{"formula": "LiSrP", "sg": "P63/mmc", "xc": "r2SCAN + spin-orbit coupling", "valence split off energy [eV]": 0.066, "valence spin splitting [meV]": 0.00, "valence spin splitting coefficient α [eV Å]": 0.00, "conduction spin splitting [meV]": 0.00, "conduction spin splitting coefficient α [eV Å]": 0.00}
{"formula": "TiZrSbP", "sg": "P63mc, hexagonal", "xc": "DFT-r2SCAN", "interband ε2 (0.5 eV)": 57, "interband ε2 (0.75 eV)": 42, "interband ε2 (1 eV)": 35, "interband ε2 (1.25 eV)": 26, "interband ε2 (1.5 eV)": 20, "interband ε2 (2 eV)": 18}
{"formula": "Ca3H5Br", "sg": "Cmcm", "xc": "DFT-r2SCAN", "distance to the next valence band [eV]": 0.87}
{"formula": "LaSc5Ir4", "sg": "P4/mmm", "xc": "DFT-r2SCAN", "reflectance (450 nm) [%]": 45, "reflectance (550 nm) [%]": 55, "reflectance (633 nm) [%]": 62, "reflectance (650 nm) [%]": 63}